Calculated properties

PBEsol predicts that SnCaN2 in P4/nmm (remark: doubtful) has a hole eff. mass (directional harmonic avg.) of 0.648 mₑ.
r2SCAN gives TiNi4Zn2Ge in P4/mmm (P4/mmm order with 67% unlike pairs) a V/N of 12 Å3/atom.
r2SCAN predicts that SnPb3Se2Te2 in P4/mmm (-0.75% uniaxial deformation along [110]) has a length of lattice vector a of 4.448 Å, a c-axis length of 12.72 Å, a theoretical density of 7.614 g/cm3, an average nearest-neighbour interatomic distance of 3.128 Å, a minimum first-shell distance around Te of 3.132 Å and a longest Te bond length in the first coordination shell of 3.190 Å.
PBEsol predicts that CuCoIrTi in F-43m (keeping the TiIrCoAl lattice) has an elastic stiffness constant C12 of 180.8 GPa, an elastic stiffness constant C44 of 103.5 GPa, a largest local spin magnetic moment μ_spin of 0.634 Bohr magnetons and an isotropic Poisson ratio (VRH) of 0.391.